Computed values

BaSr2La4O9 in R3 by DFT (r2SCAN) => E_mix (ref. Ba3La4O9 and Sr3La4O9, both R3) -2.221 meV per atom